compound & space group & case & functional & remark & result \\
\hline
Ru(CO)$_5$(a) → Ru(CO)$_4$(a) + CO(a) on the ruthenium (0001) surface & - & - & RPBE//rev-vdW-DF2 & a ligand is bound by another atom than usual; it probably has a faster way to split; the top lies below the separated reactants or products & forward barrier E$_a$,fwd, referenced to the adsorbed reactant -0.08 eV \\
Ag & Fm-3m & C trapped at a vacancy, C next to 6 Ag, including the vacancy's formation, C taken from diamond & RPBE on rescaled r²SCAN geometries & not checked against measurements; a site further from the vacancy may bind it more & dissolution energy neglecting zero-point vibrations 4.54 eV \\
SiH$_3$CH$_3$ adsorbate on Si-terminated NbSi$_2$(10$\bar{1}$2) bearing 5.2 I atoms nm⁻² & - & periodic surface cell of 1.53 square nanometres & optB88-vdW//rev-vdW-DF2 & the same calculation in rev-vdW-DF2 missed its lab check on clean surfaces; the surface itself rearranges; an adsorbed state may be short-lived & adsorbate binding energy (negative = attractive) -0.52 eV \\
an extra Mo atom in amorphous Al3O3N & - & charge +1, Fermi level at mid-gap, mean over cells' lowest sites & r2SCAN & not checked against measurements; a learned potential made the glass & E$_{sol}$ (ref. bulk Mo) 3.40 eV; solution energy with a gas-phase Mo atom as reference -2.21 eV \\
hexagonal MoS$_2$ (2H, P63/mmc) with 12.5% Zr occupancy of the Mo site (2.3×10²¹ Zr atoms/cm³) & - & layered bulk, neutral dopants in a periodic supercell, undoped r2SCAN+rVV10 lattice parameters, without SOC & LAK on r²SCAN+rVV10 geometries & the same calculation in HSE06 missed its lab check & calculated ΔE$_g$ on doping (host-like band edges) -0.220 eV \\
reactant complex of the gas-phase abstraction Ir(EtCp)(CO)2 + Cl → Ir(cyclo[C(CHCH3)CHCHCHCH])(CO)2 + HCl & - & multiplicity = 2 & PW6B95-D3(BJ)//ωB97X-D3(BJ) & not checked against measurements & relative enthalpy ΔH at 298 K (isolated reactants taken as zero) -139.8 kJ mol⁻¹ \\
an extra W atom in hydrogenated amorphous silicon nitride (SiN:H) with 20% H & - & charge +3, Fermi level at mid-gap, mean over cells' lowest sites & DD-PBE0 on r²SCAN geometries & not checked against measurements; the glass is a bond-switching model; the glass settled further in some cells & solution energy with a gas-phase W atom as reference -1.42 eV \\
the reaction N2O* → NO* + N* on Mo(110) precovered with 1.7 PhEt per nm² & - & 1.75 nm² cell, PhEt: ethylbenzene & rev-vdW-DF2 & this method missed its lab check on clean surfaces' barriers; the search may have missed a lower arrangement of the layer; the clean surface's cell may differ in width; the clean surface's value is doubtful & transition-state destabilisation relative to the clean surface, both energies referenced to the gas (positive = less stable) -0.08 eV \\
Cl interstitial in amorphous InGaZnO$_4$ & - & - & DD-PBE0 & a learned potential made the glass; not checked against measurements; a lower hop is often missed; one hop doesn't show how mobile it is & σ(E$_a$) over sites, lowest single hop of Cl, q = -1 0.67 eV \\
zincblende ZnS & - & point defect Rh$_\text{Zn}$ & HSE06 & - & nearest-neighbour Rh–S distance, charge state +1 2.27 Å; off-center distance of the Rh dopant, charge state +1 0.02 Å; nearest-neighbour Rh–S distance, charge state 0 2.37 Å; off-center distance of the Rh dopant, charge state 0 0.03 Å; nearest-neighbour Rh–S distance, charge state -1 2.35 Å; off-center distance of the Rh dopant, charge state -1 0.29 Å \\
protonolysis reaction HfI$_4$(g) + HCOOH(g) → Hf(HCOO)I$_3$(g) + HI(g) & - & - & CCSD(T)//ωB97X-D3(BJ) & the same calculation in ωB97M-V missed its lab check on transition metals' reaction enthalpies & enthalpy of reaction at 298 K -14.6 kJ mol⁻¹ \\
Al$_2$SeTe$_2$ monolayer, α-In$_2$Se$_3$ structure, tellurium-aluminum-selenium-aluminum-tellurium from the bottom & - & uniform switching path, fixed lattice constants & r²SCAN+rVV10 & not checked against measurements & polarization reversal barrier 114.87 meV per 5-atom cell \\
hcp Ru(0001) / AlNi-terminated Cmmm Ni5Al3(001) junction & - & lower crystal first, 15:4 ratio of surface cells, max. strain 2.7%, 14° between close-packed directions of adjacent crystals & PBEsol & the same calculation in r2SCAN missed its lab check; an idealized interface & work of adhesion between lower ruthenium and upper Ni$_5$Al$_3$ 4.29 J m⁻² \\
α-Ge & - & point defect Cr$_\text{Ge}$, at the measured lattice, charge -1, spin 3/2, about C3v symmetry, nucleus: Ge with 4 Ge at 2.45 to 2.46 Å, 3.97 Å from the atom with the most spin, mean of 6 alike & HSE06 & may be spin-contaminated; sensitive to the k-mesh; the isotropic part lacks core polarization & ⁷³Ge Fermi contact hyperfine interaction -1.48 MHz; ⁷³Ge dipolar hyperfine constant T (A∥ = a$_{iso}$ + 2T) 0.32 MHz \\
SiH(NMe2)3 adsorbed on bare β-Si3N4(0001) & - & coverage 0.67 per nm², reacted: split into SiC6H18N3 (on N and Si) and H (on N), 1 C-H bond opened & rev-vdW-DF2//r²SCAN+rVV10 & not checked against measurements; the surface is metastable, as it has a lower form; other products may be lower & E$_{ads}$ for reactive adsorption from the gas phase (negative if exothermic) -5.87 eV \\
monoclinic ZrO$_2$ & - & F$_\text{O}$–F$_\text{O}$ pair, charge +1, spin 1/2, on the O site with 3 Zr at a mean 2.09 Å and the O site with 3 Zr at a mean 2.09 Å, about C1 symmetry, nucleus: Zr with 7 O at 2.05 to 2.25 Å, 3.34 Å from the atom with the most spin & HSE06 & hardly checked against measurements for such a metal; much of the isotropic part may be the PAW potential's error; the isotropic part is numerically unsure by about 3 MHz; the orbital term is left out, and may be large; the isotropic part lacks core polarization & smallest-magnitude principal value of the ⁹¹Zr hyperfine tensor -5.47 MHz; A(⁹¹Zr) principal value (middle in magnitude) -8.08 MHz; largest-magnitude principal value of the ⁹¹Zr hyperfine tensor -8.27 MHz \\
a-InGaZnO (In:Ga:Zn = 2:1:2) & - & Ga atom (neighbours O at 1.81, 1.84 and 1.93 Å; H at 1.60 Å; nearest metal Ga at 3.05 Å; 1.6 Å from the defect) at an O vacancy holding two H (charge +2; as one H on metal and a hydroxyl; the missing O was bonded to 1 In, 1 Ga and 1 Zn; nearest metals Ga at 1.7 Å, In at 2.3 Å, Zn at 2.4 Å, In at 3.3 Å and Zn at 3.4 Å) & LAK ΔSCF on r²SCAN geometries & not checked against measurements; a learned potential made the glass; without the cell's charged background, about 0.2 eV higher per unit of positive charge & XPS chemical shift ΔE$_b$ of the Ga 2p level relative to its mean in the defect-free film 0.55 eV \\
a-InGaZnO (In:Ga:Zn = 3:1:2) & - & O atom (bonded to 1 In, 1 Ga and 1 Zn; 3.06 Å from the defect) at an O vacancy with one H 2.1 Å away (charge -1; as H on metal; the missing O was bonded to 3 In; the metals nearest to the vacant site are In at 1.8 Å, In at 2.1 Å, In at 2.5 Å, In at 3.7 Å and In at 3.7 Å) & HSE06 on r²SCAN geometries & such values missed their lab check; a learned potential made the glass; the structure isn't a minimum in HSE06; it may ionize in a larger cell; metals trap two of the electrons, and in HSE06 such forms are almost never as stable as charge +1 & nuclear quadrupole coupling constant C_Q of ¹⁷O -4.66 MHz \\
interfacial O-vacancy–NH complex at the a-Al$_2$O$_3$/1L-MoS$_2$ interface & - & within non-crystalline Al$_2$O$_3$, 1.5 Å from interface no. 1 & HSE06+D3(BJ) & one site in one model; includes a wider rearrangement of the stack; a lower structure may be missing; not checked against measurements & passivation reaction energy (negative if exothermic) exchanging atoms with N2 molecules and H2 molecules (Fermi level at mid-gap of monolayer MoS2) -0.15 eV; passivation reaction energy (negative if exothermic) from NH3, releasing H2 (Fermi level at mid-gap of monolayer MoS2) 0.97 eV \\
single Ti adatom at a type-A step edge (square microfacet) of Pd(111) & - & - & transition-state theory on PBEsol & the same calculation in r2SCAN+rVV10 missed its lab check on barriers; the adatom is metastable, as it's lower once it enters or rearranges the surface & adatom jump rate per path on the terrace at 25 °C 3.2e+10 s⁻¹; adatom jump rate per path on the terrace at 100 °C 8.5e+10 s⁻¹ \\
wurtzite AlN co-doped with Mg (8.33% of cation sites) and Si (8.33% of cation sites) & - & (0001) film, +3% biaxial strain, one Al$_{40}$Mg$_4$Si$_4$N$_{48}$ SQS, lowest-barrier unconstrained switching path found, 48 f.u. & r²SCAN+rVV10 & - & volume per cation at the transition state 21.87 Å³; lattice parameter ratio c/a of the transition-state structure 1.538; calculated E$_g$ (at the transition state) 3.46 eV \\
free sheet of graphene & - & one impact of a neutral 25 eV F atom, incident along the normal, aimed at a point 0.1 Å from the highest C atom, on a line that passes 0.10 Å from C at the top and 1.36 Å from C at the top, slab at 0 K & r²SCAN molecular dynamics & one trajectory, not a mean & maximum depth d$_{max}$ of F below the topmost host atom (negative above it) -0.82 Å; distance of closest approach between the projectile and any C atom 0.94 Å; maximum E$_{recoil}$ over all C atoms of the slab 16.13 eV \\
amorphous In-Ga-Zn oxide (In:Ga:Zn = 1:4:1) & - & O atom (neighbours Ga at 1.83 Å (which has 4 O), Ga at 1.85 Å (4 O), In at 2.24 Å (5 O); 2.34 Å from the defect) at an O vacancy (charge +2; the missing O was bonded to 2 Ga and 1 Zn; nearest metals Ga at 2.1 Å, Ga at 2.4 Å, Ga at 2.8 Å, Ga at 3.0 Å and Zn at 3.2 Å) & LAK ΔSCF on r²SCAN geometries & not checked against measurements; a learned potential made the glass; without the cell's charged background, about 0.2 eV higher per unit of positive charge & XPS chemical shift ΔE$_b$ of the O 1s level relative to its mean in the defect-free film 0.57 eV \\
hydroxyl-covered hexagonal La$_2$O$_3$(0001) bearing 10.0 OH groups per square nanometer & - & Zr atom (in Cl3Zr; bonded to 3 Cl, and to 3 O of the surface) of the adsorbed product of the step O-H* + ZrCl4 → O-ZrCl3* + HCl, adsorption density 0.83 nm⁻² & HSE06 ΔSCF on r²SCAN+rVV10 geometries & its lab check passed, but had no case like this; one of several forms of this termination; the surface is metastable, as it has a lower form; its calibration, in a metal, may not carry over; the product may have lower forms; a little less sure, as it converged slowly; less sure for a transition metal in a compound & E$_B$(Zr 3d5/2) (adsorbate-free surface E$_{vac}$ = 0, calibrated to one experimental line) 185.53 eV \\
CH$_3$C(CH$_3$)NCHCH(ads) on Ni$_2$Al$_3$(10$\bar{1}$1) with Al termination & - & - & rev-vdW-DF2 & - & total net Bader charge summed over the adsorbate atoms -2.29 e; work function shift on adsorption at 1 adsorbate per 1.21 nm² -0.29 eV; largest harmonic frequency of the adsorbed species 2988 cm-1 \\
cubic zinc-blende AlN with 16.7% of the cations substituted by B and 16.7% by Lu & - & fully relaxed Al$_{32}$B$_8$Lu$_8$N$_{48}$ supercell, one special quasi-random structure & r²SCAN+rVV10 & - & V/N$_{cation}$ 21.28 Å³ \\
the aqueous cleavage of the Si-O bond of Si(CH3)2(OH)-OSiH3 (a cluster model of a low-k organosilicate) by water (helped by NH3) & - & 3 further explicit waters, etchant at 1 mol/L, associative path & ωB97M-V/SMD//B3LYP-D4 & this method missed its lab check & Gibbs free energy barrier at 25 °C (largest rise from the reactants or any preceding minimum) 83.8 kJ mol⁻¹; base-10 logarithm of the per-bond Eyring rate in s⁻¹ at 25 °C and an etchant concentration of 1 mol L⁻¹ -1.9; log_10 of the second-order transition-state theory rate constant per bond in M⁻¹ s⁻¹ (25 °C, dilute limit) -1.9 \\
α-Ga2O3 & R-3c & P on O's site & HSE06 & the host's gap may be too narrow; not checked against measurements & trap level E$_t$ − E$_v$ (5+/3+) 2.62 eV; trap depth E$_c$ − E$_t$ (5+/3+) 2.01 eV \\
amorphous Al2O3 with 7.2 OH per nm² & - & W atom (bonded to 4 N, and to O of the surface) of intact adsorbed W(NtBu)2(NMe2)2, coverage 0.45 per nm² & HSE06 ΔSCF on r²SCAN+rVV10 geometries & not checked against measurements; one small patch, and a learned potential made the glass; the surface is metastable, as it has a lower form; at best metastable, as a reacted form is lower; less sure for a transition metal in a compound & core-level W 4f7/2 binding-energy shift (relative to W bonded to 4 N in gaseous W(NtBu)2(NMe2)2) 0.50 eV \\
wurtzite GaN & P63mc & F on N's site next to Ge on Ga's site, net spin 1 μB at charge +2 and 0 μB at charge +1 & r2SCAN & one charge is never the lowest (negative U); the pair isn't bound at some charges; such energies were too low in their lab check & vertical PL energy, conduction band electron captured by the defect at q = +2 0.55 eV; vertical hole photoionization energy of the defect in charge state +2 1.81 eV \\
a-In-Ga-O (cation ratio In:Ga = 2:1) & - & In atom (bonded to 6 O; 2.61 Å from the defect) at interstitial H (charge -1; as a hydroxyl; nearest metals In at 2.6 Å, In at 2.6 Å, In at 2.6 Å, Ga at 2.8 Å and In at 2.9 Å) & HSE06 on r²SCAN geometries & such values missed their lab check, which had only other elements; a learned potential made the glass; it may ionize in a larger cell; metals trap two of the electrons, and in HSE06 such forms are almost never as stable as charge +1; the sign means little, as η is near 1 & indium-115 quadrupolar coupling C_Q -185 MHz \\
Si & Fd$\bar{3}$m, no. 227 & positive (interstitial-type) Frank partial with an As interstitial, Burgers vector 1/3⟨111⟩, line along ⟨110⟩, fault plane (111), core structure: 5/7 ring, with every atom fourfold, one defect per 15.4 Å of line & dielectric-dependent r²SCAN hybrid on r²SCAN geometries & the same calculation in r2SCAN missed its lab check & dislocation binding energy with the Fermi level at the middle of the band gap, positive if attractive, defect charge 0 in the bulk and +1 at the dislocation core 2.80 eV \\